First-principles data

Formula & Space group & Method & Volume [Å^3/atom] \\
\hline
cubic lithium persulfide (LiS) & Fm-3m & DFT (PBE) & 15.7 \\